Simulation summary

Q: What does MACE-MPA-0 (machine-learned potential) give for WAu2 (space group Cmcm)?
A: The atomic volume is 17 Å³ per atom.